Simulation summary

HSE06 + SOC run on monoclinic SiP₂O₇ (P2₁/c, no. 14), n-type carriers finished: Seebeck coefficient at 300 K (doping 1e+18 per cm³) = -409 μV/K, Seebeck coefficient at 300 K (doping 1e+19 per cm³) = -218 μV/K, Seebeck coefficient at 300 K (doping 1e+20 per cm³) = -72 μV/K
r2SCAN + SOC run on NaNbS₂ (P6₃/mmc, no. 194) (remark: The undoped crystal's own electrons and holes change the coefficient by 10 μV/K or more up to 10¹⁹ per cm³ at 900 K, and the second set's often at heavier doping and lower temperature too. Those values hang on the gap, and on giving electrons and holes the same relaxation time. r2SCAN usually makes a gap too narrow. HSE06 gives these bands a gap of 1.12 eV) finished: undoped Seebeck coefficient with scattering by density of states (600 K) = 512 μV/K, undoped Seebeck coefficient with scattering by density of states (900 K) = 328 μV/K
HSE06 hybrid DFT run on Y₄Ti₃O₁₂ (P1̄, no. 2) finished: electronic permittivity = 4.16, refractive index = 2.04, birefringence = 0.091, reflectance below the gap = 0.117, electronic polarisability = 29.4 Å³ per formula unit
r2SCAN meta-GGA run on BiRhSbO₆ (P3̄1c, no. 163) (remark: has imaginary modes; may be too low, without LO-TO splitting) finished: highest phonon frequency = 644 cm-1
r2SCAN meta-GGA run on spinel HgAl₂S₄ finished: mean phonon frequency (Hg) = 68 cm-1, mean phonon frequency (Al) = 272 cm-1, mean phonon frequency (S) = 268 cm-1
PBEsol on HSE06 bands + SOC run on LiNbO3-type LiTaO₃, n-type carriers finished: drift mobility at 300 K = 11 cm²/(V s), weighted mobility at 300 K = 53 cm²/(V s), diffusion coefficient at 300 K = 0.28 cm²/s, momentum relaxation time at 300 K = 10 fs, acoustic branches share of resistance to nearest 5 percent = 10, conductivity mass at 300 K = 1.6 m_e
r2SCAN+rVV10 run on CaCuVTe₃ (P2₁/m, no. 11), at T = 300 K finished: median speed (heat carriers along the best direction) = 1.3 km/s, median lifetime (heat carriers along the best direction) = 4.4 ps
r2SCAN meta-GGA run on LaCu₂O₄ (C2/c, no. 15), at T = 300 K finished: median free path (heat carriers) = 72 nm, median speed (heat carriers) = 2.9 km/s, median lifetime (heat carriers) = 22 ps